First-principles data

HSE06 on r²SCAN geometries run on amorphous InGaZnO4 (cooled at 3 K/ps), Zn atom (bonded to 4 O; 3.62 Å from the defect) at an O vacancy (charge 0; the missing O was bonded to 2 Ga and 1 Zn; nearest metals Zn at 1.4 Å, Ga at 1.6 Å, Ga at 2.6 Å, Ga at 3.2 Å and Zn at 3.5 Å) (remark: such values missed their lab check; a learned potential made the glass) finished: C_Q (e²qQ/h) of ⁶⁷Zn = 9.6 MHz